H at an interstitial site in amorphous In-Ga oxide (In:Ga = 1:2 at. ratio), number of atoms: 180, sample index: 7 by DD-PBE0 + transition-state theory with r2SCAN prefactors (remark: a learned potential made the glass; the activation energy is too high, to judge by measurements) => activation energy of the defect diffusion coefficient, charge +1, 100–400 °C 1.29 eV, log10 of the Arrhenius prefactor of the diffusivity in cm²/s for charge +1 between 100 and 400 °C -1.8
gaseous InCl(NEtMe), name: chloro(ethylmethylamido)indium by r2SCAN-D4//ωB97X-D3(BJ) (remark: not checked against measurements) => vertical ionization energy 8.17 eV, vertical electron affinity 1.32 eV, adiabatic electron affinity (AEA) 2.38 eV, anion VDE 2.82 eV
Pd at the Cu(111)/β-Si3N4(0001) coincidence interface, Γ = 1/0.50 atoms/nm², 9:1 interface supercell, twisted by 0°, Si3N4 lattice strained -0.3% and -0.3% by DFT-r2SCAN (remark: this method missed its lab check; an idealized interface, with no sites tried inside the Si3N4; the conductor would break within itself first; the fracture surfaces are metastable; includes a transfer of charge that parted faces wouldn't have) => Rice-Wang strengthening energy per solute atom (positive = strengthening, negative = embrittling), solute remaining on the Si3N4 surface 0.55 eV, W_sep(segregated) − W_sep(clean) per unit area, solute on the Si3N4 fracture surface 0.18 J/m2
decomposition of surface-bound CHC(CH)N to surface-bound CHCCH and nitrogen adatom on Mo(111) by r2SCAN+rVV10//rev-vdW-DF2 (remark: the same calculation in rev-vdW-DF2 missed its lab check) => activation energy from the adsorbed reactant 0.76 eV